Calculated properties

SrCaAu4O8 [I-4] | PBEsol (remark: doubtful) | hole effective mass (harmonic mean over directions): 3.554 mₑ
(100)-oriented Co2 Ir1 surface [Immm], slab thickness = 6.4 Å | PW91 (remark: doubtful) | density of states within about 0.2 eV of the Fermi energy: 2.090 states/eV per atom
(11-20)-oriented Cu1 Ga2 N4 Si1 surface [P-6m2], slab thickness = 4.8 Å | PBE | computed energy band gap: 0.0 eV
Hf6 O16 Sn1 Zr1 [Amm2] | r2SCAN | mean separation ⟨d⟩ between tin and its 4 closest neighbors: 2.012 angstrom
Hf2ZrS2Se4 [Cm], sheet, 2 layers | optB88-vdW | hole effective mass (harmonic mean over directions): 0.210 mₑ
MgS [P63mc], Ag substituting for Mg (site 2 of 2), 1 in 16 | PBE (remark: doubtful: the moment doesn't fit the electron count, so bands are partly filled on this k-mesh) | computed maximum bandgap in the neighbourhood of the Fermi energy: 2.991 eV | computed occupied-unoccupied gap: 0.000 eV
(010)-oriented ordered W0.5Mo0.5GeSi surface [Cm], slab thickness = 9.8 Å | PBE | mean distance to the closest neighbouring atom: 2.604 angstrom | separation of the film's two opposite outermost atomic planes: 8.402 angstrom | shortest interatomic contact: 2.532 angstrom
Al1 Ga2 P2 Sb1 [Imm2], neutral phosphorus-site vacancy (next to 4 Ga), in-plane biaxial strain of -2.25%, (001)-oriented ({001} in the tetragonal setting), supercell size 30 atoms, elemental reference states | PW91 (remark: doubtful: it includes the strain energy of another functional's geometry) | formation energy E_f: 2.3 eV
Ba3 O7 Ti2 [Fmm2] | PBEsol | computed maximum bandgap in the neighbourhood of the Fermi energy: 2.223 eV | computed occupied-unoccupied gap: 2.223 eV
Re1 S4 Sn1, isolated sheet | PBE (remark: doubtful) | WF: 5.5 eV
Fe2 Si2 Y1 [I4/mmm] | revPBE | density of states within about 0.2 eV of the Fermi energy: 0.925 states/eV per atom
ordered ZnTe0.75Se0.25 [P-43m] | PBEsol (remark: doubtful) | orientationally averaged electronic relative permittivity εr,∞: 8.797